DFT results

| compound | space group | case | theory | remark | result |
|---|---|---|---|---|---|
| zirconium | P63/mmc, hexagonal | B–vacancy complex, vacancies in thermal equilibrium, B2H6 and H2 partial pressures of 1 bar each, neglecting compound formation | PBEsol on rescaled r2SCAN geometries | not checked against measurements; a site further from the vacancy may bind it more; beyond the dilute limit, so only a formal value | log10 of the solubility in B atoms per host atom (800 °C) -1.6 |
| niobium | Im-3m, cubic | B–vacancy complex, vacancies in thermal equilibrium, B2H6 and H2 partial pressures of 1 bar each, neglecting compound formation | RPBE on rescaled r2SCAN geometries | not checked against measurements | log10 of the solubility in B atoms per host atom (100 °C) -11.2; log10 of the solubility in B atoms per host atom (400 °C) -2.8 |
| ruthenium dioxide | P42/mnm, tetragonal | B_i defect, p(B2H6) = p(H2) = 1 bar, assuming no compound formation | r2SCAN+rVV10 on rescaled r2SCAN geometries | not checked against measurements; run without spin, though r2SCAN would give the crystal moments; beyond the dilute limit, so only a formal value | log10 of the solubility in B atoms per host atom (100 °C) 33.7; log10 of the solubility in B atoms per host atom (400 °C) 20.8; log10 of the solubility in B atoms per host atom (800 °C) 14.9 |